Simulation summary

[the study of adsorption in HSE06+D4 (starting from r²SCAN's structures)] CoNi3Te8 (space group C2/m), (20-1) facet: E_ads(Cl) from HSE06+D4 = 0.06 eV
[DFT-r2SCAN] NiFe3NbSc (space group R3m), (11-23) facet: γ_surf = 2.25 J/m²
[DFT-r2SCAN] ThBi2O4S (space group P2/m): net magnetic moment μ = 0.00 Bohr magnetons per atom
[DFT-r2SCAN] Ba3AgIO7 (space group Cmcm): net magnetic moment μ = 0.00 Bohr magnetons per atom
[DFT-r2SCAN] Tl2Zr2Sc2C3 (space group P-3m1): net magnetic moment μ = 0.00 Bohr magnetons per atom
[RPBE] Pt3Si (space group Cmcm), (151) facet: RPBE adsorption energy of H = -0.45 eV, OH adsorption energy (RPBE) = -0.02 eV, energy of adsorption of H minus that of OH using the Hammer–Hansen–Nørskov revised PBE (RPBE) functional = -0.43 eV
[r²SCAN+rVV10] Ge31NbTe8Se24 (space group R3m): mean atomic volume = 24.3 Å³ per atom
[DFT-r2SCAN] Sn2In5Sc3Zn2O18 (space group P3): mean atomic volume = 12.0 Å³ per atom
[r²SCANh] PaCu24As7S32 (space group P-42m): calculated E_gap = 0.78 eV
[HSE06+D3] Ga5AgTe8 (space group P-42m): E_form = -0.35 eV per atom
[r²SCAN+rVV10] In2Te2S (space group Imm2), (130) surface: γ_surf = 0.41 J/m²
[DFT-r2SCAN] La3Cu5 (space group Pnma), elements: metals (remark: another defect is cheaper): ΔE for the lowest-energy site swap of two unlike atoms = 1.60 eV
[DFT-r2SCAN] Cu5RhSr6As6 (space group P-62m), (11-22) facet (remark: on the RhCu2As3 side of (11−22), next to Rh and Sr): CH4 dissociated-state energy with the fragments next to each other (r2SCAN meta-GGA) = -0.55 eV
[DFT-r2SCAN] LaLuO3 (lanthanum lutetium oxide) (space group Cm): net magnetic moment μ = 0.00 Bohr magnetons per atom
[derived from HSE06, and from the study of doping limits (r²SCAN+rVV10, against HSE06's band edges)] Al5InZn3Se12 (space group C2): separation of the n-type and p-type Fermi-level pinning energies = 0.52 eV
[r²SCAN+rVV10, with faces that a learned potential relaxed and DFT didn't] In2CsTe4 (space group I422): 5 nm particle formation energy from slabs optimized with a machine learning potential rather than DFT = -0.493 eV per atom